Simulation summary

| compound | case | functional | remark | thermodynamic energy threshold E<sub>thr</sub> at 0 K [eV] |
|---|---|---|---|---|
| gas-phase dissociative electron attachment e⁻ + BBr3(NCMe) → BBr2(NCMe)⁻ + Br | NCMe: acetonitrile | B2GP-PLYP-D3(BJ)//ωB97X-D3(BJ) | not checked against measurements | 1.32 |
| gas-phase dissociative electron attachment e⁻ + Ru(allyl)I(CO)2 → Ru(allyl)I(CO)⁻ + CO | - | r²SCAN-D4//ωB97X-D3(BJ) | not checked against measurements | -0.32 |
| the gas-phase dissociative electron attachment e⁻ + GeFBr3 → GeBr3 + F⁻ | - | ωB97M-V//ωB97X-D3(BJ) | not checked against measurements | 1.59 |
| dissociative ionization of gas-phase HfCl<sub>2</sub>I by electron impact to give HfCl<sub>2</sub>⁺ + I + 2e⁻ | - | PBE0-D3(BJ)//ωB97X-D3(BJ) | not checked against measurements | 11.16 |
| gas-phase ion-pair formation e⁻ + SeCl(NHMe) → SeCl⁻ + NHMe⁺ (rearranged) + e⁻ | - | CCSD(T)//ωB97X-D3(BJ) | not checked against measurements | 6.04 |
| gas-phase dissociative electron attachment e⁻ + CF3CHFCF3 → i-C3F7⁻ + H | parent molecule: 1,1,1,2,3,3,3-heptafluoropropane | r²SCAN-D4//ωB97X-D3(BJ) | not checked against measurements | 1.73 |
| gas-phase dissociative electron attachment e⁻ + CoMe(CO)2 → CoMe(CO)⁻ + CO | - | r²SCAN-D4//ωB97X-D3(BJ) | not checked against measurements | -0.17 |
| gas-phase dissociative electron attachment e⁻ + Ir(Me-amd)(CO)2 → Ir(CO)2⁻ + Me-amd | Me-amd: N,N'-dimethylacetamidinato | ωB97M-V//ωB97X-D3(BJ) | not checked against measurements | 2.55 |
| reaction MoI<sub>5</sub>(g) + e⁻ → MoI<sub>4</sub>(g) + I⁻(g) | - | B2GP-PLYP-D3(BJ)//ωB97X-D3(BJ) | not checked against measurements | -1.76 |
| gas-phase ion-pair formation e⁻ + Ta(NEt)Cl3 → TaCl3⁻ + NEt⁺ (rearranged) + e⁻ | - | r²SCAN-D4//ωB97X-D3(BJ) | not checked against measurements; a ground state's spin is unsure | 11.61 |
| gas-phase dissociative electron attachment e⁻ + In(NHMe) → In + NHMe⁻ | - | r²SCAN-D4//ωB97X-D3(BJ) | not checked against measurements | 2.30 |
| gas-phase electron-impact dissociative ionization GeCl<sub>2</sub>(OH)<sub>2</sub> + e⁻ → Cl⁺ + GeCl(OH)<sub>2</sub> + 2e⁻ | - | CCSD(T)//ωB97X-D3(BJ) | not checked against measurements | 16.95 |
| gas-phase electron-impact dissociative ionization TiCl<sub>3</sub>(OSiH<sub>3</sub>) + e⁻ → Cl⁺ + TiCl<sub>2</sub>(OSiH<sub>3</sub>) + 2e⁻ | - | CCSD(T)//ωB97X-D3(BJ) | not checked against measurements; some of this molecule's thresholds have a large triples correction | 16.97 |
| reaction C<sub>2</sub>H<sub>5</sub>I(g) + e⁻ → CH<sub>2</sub>I⁺(g) + CH<sub>3</sub>(g) + 2e⁻ | parent molecule: iodoethane | ωB97M-V//ωB97X-D3(BJ) | - | 12.18 |
| the gas-phase dissociative electron attachment e⁻ + PH2(NEtMe) → PH2 + NEtMe⁻ | - | PBE0-D3(BJ)//ωB97X-D3(BJ) | not checked against measurements | 2.15 |
| gas-phase dissociative electron attachment e⁻ + iPr-amd → CH3CHNC(CH3)NCH(CH3)2 + CH3⁻ | parent molecule: the neutral radical of the N,N'-diisopropylacetamidinato ligand | B2GP-PLYP-D3(BJ)//ωB97X-D3(BJ) | not checked against measurements | 0.92 |
| gas-phase electron-impact dissociative ionization SbOF<sub>2</sub> + e⁻ → O⁺ + SbF<sub>2</sub> + 2e⁻ | - | PBE0-D3(BJ)//ωB97X-D3(BJ) | not checked against measurements | 16.97 |
| gas-phase ion-pair formation e⁻ + GeMe2Br2 → GeMe2Br⁺ + Br⁻ + e⁻ | - | PBE0-D3(BJ)//ωB97X-D3(BJ) | not checked against measurements | 7.21 |
| gas-phase dissociative electron attachment e⁻ + PGMEA → CH3OCH2CHCH3⁻ (as loosely held pieces) + OAc | parent molecule: 1-methoxy-2-propyl acetate | PBE0-D3(BJ)//ωB97X-D3(BJ) | not checked against measurements | 2.63 |
| electron-induced cleavage of a free SiH<sub>3</sub>(OH) molecule into neutral SiH<sub>3</sub>, the OH⁺ fragment ion and 2 outgoing electrons | - | B2GP-PLYP-D3(BJ)//ωB97X-D3(BJ) | not checked against measurements | 18.13 |
| the gas-phase dissociative electron attachment e⁻ + ZrCpCl2 → ZrCl2 + Cp⁻ | - | B2GP-PLYP-D3(BJ)//ωB97X-D3(BJ) | not checked against measurements | 3.10 |
| the gas-phase dissociative electron attachment e⁻ + Te(iPr)Cl → TeCl⁻ + iPr | - | PBE0-D3(BJ)//ωB97X-D3(BJ) | not checked against measurements | -0.21 |
| O atom elimination from SOF<sub>3</sub> upon gas-phase electron capture to leave the SF<sub>3</sub>⁻ anion | - | ωB97M-V//ωB97X-D3(BJ) | not checked against measurements | 1.02 |
| gas-phase electron-impact dissociative ionization WO(NH<sub>2</sub>) + e⁻ → O⁺ + W(NH<sub>2</sub>) + 2e⁻ | - | B2GP-PLYP-D3(BJ)//ωB97X-D3(BJ) | not checked against measurements; a ground state's spin is unsure | 21.19 |
| Lu–S bond cleavage on electron attachment to gas-phase LuS giving S⁻ and neutral Lu | - | B2GP-PLYP-D3(BJ)//ωB97X-D3(BJ) | not checked against measurements; includes a large, rough spin-orbit shift; an atom's spin-orbit lowering may be too small | 3.24 |
| gas-phase dissociative ionization e⁻ + Ir(EtCp)(C2H4) → Ir(C2H4)⁺ + EtCp + 2 e⁻ | - | r²SCAN-D4//ωB97X-D3(BJ) | not checked against measurements | 11.46 |
| the gas-phase dissociative electron attachment e⁻ + GeCl2(OH) → GeCl2⁻ + OH | - | B2GP-PLYP-D3(BJ)//ωB97X-D3(BJ) | not checked against measurements | 0.79 |
| gas-phase dissociative ionization e⁻ + InHMeCl → InMeCl + H⁺ + 2 e⁻ | - | ωB97M-V//ωB97X-D3(BJ) | not checked against measurements | 16.39 |
| Br atom elimination from CBrI<sub>2</sub> upon gas-phase electron capture to leave the CI<sub>2</sub>⁻ anion | - | ωB97M-V//ωB97X-D3(BJ) | not checked against measurements | 0.24 |
| the gas-phase dissociative electron attachment e⁻ + InMe2(tBu) → InMe2 + tBu⁻ | - | B2GP-PLYP-D3(BJ)//ωB97X-D3(BJ) | not checked against measurements | 2.35 |
| gas-phase dissociative ionization e⁻ + SiMe2(OiPr) → SiMe(OiPr) + CH3⁺ + 2 e⁻ | - | PBE0-D3(BJ)//ωB97X-D3(BJ) | not checked against measurements | 12.31 |
| gas-phase dissociative electron attachment e⁻ + BCl3(OMe2) → BCl3⁻ + Me2O | - | B2GP-PLYP-D3(BJ)//ωB97X-D3(BJ) | not checked against measurements | 0.05 |